SrIn (space group No. 194) | HSE06 | calculated band gap 0.00 eV
WSTe (space group No. 186) | optB88-vdW | bulk modulus 50 GPa
Ti₃Ni₃PtP₄ (space group No. 8) | PBEsol | energy of formation -0.82 eV per atom
Y₂C electride (space group No. 166) | vdW-DF-C09 | calculated band gap 0.00 eV [measured: band gap 0 eV (metallic, no gap)]
Pb₃Te₂Br₂ (space group No. 12), biaxial ε_∥ = +0.75%, (001) plane | PBEsol | median energy of the optical transitions 2.842 eV | energy relative to the unstrained cell 0.552 meV/atom | mean in-plane stress, positive in tension 0.380 GPa
NaGeP (space group R3m) | HSE06 | calculated smallest direct gap 2.169 eV | hole mass (harmonic mean over directions) 0.424 m_e
Co₃Pd (space group No. 187), treated as non-magnetic | PBEsol (remark: doubtful) | energy relative to the ferromagnetic start 341.2 meV per Co atom
Cu₄Ga (space group No. 121) | PBEsol | calculated band gap 0.00 eV
BeAg₂GeS₄ (space group No. 121) | PET-MAD-S 1.6 (machine-learned potential) | energy of formation -0.52 eV per atom
SrScNi2Ga2 (space group P-3m1), on the lattice of SrScPt2Ga2 | HSE06 (remark: doubtful: a control may not isolate what it is meant to, or may not be quite as described) | bulk modulus 50 GPa
Sc₃In₃Sb₂Te₄ (space group No. 2) | r2SCAN | calculated band gap 0.00 eV
Co₄PtSi₅ (space group No. 83) | PBEsol | calculated band gap 0.00 eV